DFT results

La4Zn7Ge6 (space group C2/m) by r²SCAN => distance between the nearest zinc and germanium atoms 2.47 Å, distance between the nearest lanthanum and germanium atoms 3.11 Å
Tl2NiCl3F (space group Immm) by r²SCAN+U => distance between the nearest nickel and fluorine atoms 2.01 Å, distance between the nearest nickel and chlorine atoms 2.41 Å, distance between the nearest thallium and chlorine atoms 3.14 Å
C22H36CdN6O10S4 (space group P-1, #2) by r²SCAN+rVV10 => distance between the nearest hydrogen and carbon atoms 1.08 Å, distance between the nearest nitrogen and oxygen atoms 1.24 Å, distance between the nearest nitrogen and carbon atoms 1.32 Å, distance between the nearest carbon and oxygen atoms 1.42 Å, distance between the nearest carbon and sulfur atoms 1.69 Å, distance between the nearest cadmium and oxygen atoms 2.39 Å
Mg8Pt2Bi3 (space group Cmmm, #65) by r²SCAN => distance between the nearest magnesium and platinum atoms 2.72 Å, distance between the nearest magnesium and bismuth atoms 2.93 Å
TiPt2Zn2Ga (space group Pmc21, #26) by r²SCAN => distance between the nearest platinum and gallium atoms 2.54 Å, distance between the nearest platinum and zinc atoms 2.55 Å, distance between the nearest titanium and platinum atoms 2.62 Å, nearest-neighbour Zn–Zn distance 2.72 Å
CaCeI4 (space group P2/m, #10) by r²SCAN+rVV10 => distance between the nearest calcium and iodine atoms 3.12 Å, distance between the nearest cerium and iodine atoms 3.26 Å
LiNi3Ge (space group Cmcm) by r²SCAN => distance between the nearest lithium and nickel atoms 2.42 Å, distance between the nearest nickel and germanium atoms 2.42 Å
Ba2MgIn4Al3 (space group P-4m2, #115) by r²SCAN => distance between the nearest indium and aluminum atoms 2.75 Å, distance between the nearest magnesium and indium atoms 2.89 Å, distance between the nearest barium and aluminum atoms 3.63 Å
Hf3TiFe8 (space group R3m) by r²SCAN => nearest-neighbour Fe–Fe distance 2.46 Å, distance between the nearest hafnium and iron atoms 2.85 Å, distance between the nearest titanium and iron atoms 2.87 Å
BaAg2Zn3 (space group P6/mmm, #191) by r²SCAN => distance between the nearest silver and zinc atoms 2.77 Å, distance between the nearest barium and silver atoms 3.31 Å
Mg2Pd8As (space group P4/mmm) by r²SCAN => distance between the nearest palladium and arsenic atoms 2.48 Å, distance between the nearest magnesium and palladium atoms 2.79 Å, nearest-neighbour Pd–Pd distance 2.79 Å
Rb3Sc3US8 (space group R-3m, #166) by r²SCAN+rVV10 => distance between the nearest scandium and sulfur atoms 2.61 Å, distance between the nearest uranium and sulfur atoms 2.70 Å, distance between the nearest rubidium and sulfur atoms 3.29 Å
Pd9In2Bi (space group P4/mmm, #123) by r²SCAN => distance between the nearest palladium and indium atoms 2.81 Å, nearest-neighbour Pd–Pd distance 2.82 Å, distance between the nearest palladium and bismuth atoms 2.84 Å
Ce4ThN5H4 (space group I-4) by r²SCAN => distance between the nearest cerium and nitrogen atoms 2.32 Å, distance between the nearest cerium and hydrogen atoms 2.34 Å, distance between the nearest thorium and hydrogen atoms 2.37 Å
Sc2WIr5B2 (space group P4/mbm) by r²SCAN => distance between the nearest iridium and boron atoms 2.25 Å, distance between the nearest scandium and boron atoms 2.66 Å, distance between the nearest tungsten and iridium atoms 2.67 Å
MnAu8Zn6 (space group R-3) by r²SCAN => distance between the nearest gold and zinc atoms 2.57 Å, distance between the nearest manganese and zinc atoms 2.87 Å
Rb2CdGaSb2 (space group Ibam, #72) by r²SCAN+rVV10 => distance between the nearest gallium and antimony atoms 2.87 Å, distance between the nearest cadmium and antimony atoms 2.96 Å, distance between the nearest rubidium and cadmium atoms 3.67 Å
YB (space group R-3m, #166) by r²SCAN+rVV10 => nearest-neighbour B–B distance 1.93 Å, distance between the nearest yttrium and boron atoms 2.68 Å
NaNpO2(AsO4) (space group P-1) by r²SCAN+U => distance between the nearest arsenic and oxygen atoms 1.68 Å, distance between the nearest neptunium and oxygen atoms 1.77 Å, distance between the nearest sodium and oxygen atoms 2.29 Å
Sr2Pt7AlP3 (space group I-4m2, #119) by r²SCAN => distance between the nearest platinum and phosphorus atoms 2.36 Å, distance between the nearest platinum and aluminum atoms 2.76 Å, nearest-neighbour Pt–Pt distance 2.76 Å, distance between the nearest strontium and phosphorus atoms 3.08 Å
Ni5Nb(PO4)6 (space group R3) by r²SCAN+U => distance between the nearest phosphorus and oxygen atoms 1.50 Å, distance between the nearest niobium and oxygen atoms 1.90 Å, distance between the nearest nickel and oxygen atoms 1.96 Å
Na7O2I3 (space group I4/mmm, #139) by r²SCAN => distance between the nearest sodium and oxygen atoms 2.26 Å, distance between the nearest sodium and iodine atoms 3.28 Å
CuMnPtO6 (space group C2/c, #15) by r²SCAN+U => distance between the nearest manganese and oxygen atoms 1.88 Å, distance between the nearest platinum and oxygen atoms 1.94 Å, distance between the nearest copper and oxygen atoms 1.97 Å
Pt6SnBi (space group P4/mmm) by r²SCAN => nearest-neighbour Pt–Pt distance 2.82 Å, distance between the nearest platinum and tin atoms 2.82 Å, distance between the nearest platinum and bismuth atoms 2.90 Å
TlCrSnS4 (space group Pm, #6) by r²SCAN+rVV10 => distance between the nearest chromium and sulfur atoms 2.43 Å, distance between the nearest tin and sulfur atoms 2.53 Å, distance between the nearest thallium and sulfur atoms 3.17 Å
Sr4Ta2O9 (space group Pbcn, #60) by r²SCAN => distance between the nearest tantalum and oxygen atoms 1.89 Å, distance between the nearest strontium and oxygen atoms 2.35 Å
Cu3Au13 (space group Amm2, #38) by r²SCAN => distance between the nearest copper and gold atoms 2.73 Å, nearest-neighbour Au–Au distance 2.78 Å
Zr2Ni3Al (space group P63/mmc, #194) by r²SCAN => distance between the nearest nickel and aluminum atoms 2.47 Å, distance between the nearest zirconium and nickel atoms 2.81 Å
Tl2S5 (space group P212121, #19) by r²SCAN+rVV10 => nearest-neighbour S–S distance 2.05 Å, distance between the nearest thallium and sulfur atoms 3.03 Å
Ni8AlP2 (space group Immm, #71) by r²SCAN => distance between the nearest nickel and phosphorus atoms 2.24 Å, distance between the nearest nickel and aluminum atoms 2.39 Å
CsK3Zn2Sn2 (space group Pm) by r²SCAN => distance between the nearest zinc and tin atoms 2.58 Å, distance between the nearest potassium and tin atoms 3.69 Å, distance between the nearest potassium and zinc atoms 3.75 Å, distance between the nearest cesium and potassium atoms 3.79 Å
Co3Ni3Si2 (space group R3m) by r²SCAN => distance between the nearest cobalt and silicon atoms 2.37 Å, distance between the nearest cobalt and nickel atoms 2.39 Å, distance between the nearest nickel and silicon atoms 2.40 Å